Cd substituting for In in Zr3Pd2In (space group P4/mmm) (1 in 4) was studied in PBEsol, where its density of states N(E) averaged over approximately EF ± 0.4 eV equals 0.923 states/eV per atom.
Within HSE06, a neutral Cr-on-Nb antisite defect (Cr_Nb) in hexagonal niobium chromium silicide (Nb2Cr3Si) (space group P63/mmc) (36-atom supercell) is found to have a density of states N(E) averaged over approximately EF ± 0.4 eV of 0.354 states/eV per atom.
Within HISS, monoclinic Cu2GeS3 (space group Cm) is found to have a density of states N(E) averaged over approximately EF ± 0.4 eV of 0.002 states/eV per atom.
A neutral Sr vacancy in Sr2Pt6BP (space group R-3m) (30-atom cell) was studied in PBEsol, where its density of states N(E) averaged over approximately EF ± 0.4 eV equals 0.333 states/eV per atom.